gaseous GeCl4, name: germanium tetrachloride by G0W0@ωB97X-D3(BJ)//ωB97X-D3(BJ) (remark: not checked against measurements) → negative of the energy of occupied level 6 relative to vacuum, counted from the highest, degenerate levels grouped 25.7 eV, negative of the energy of occupied level 7 relative to vacuum, counted from the highest, degenerate levels grouped 27.2 eV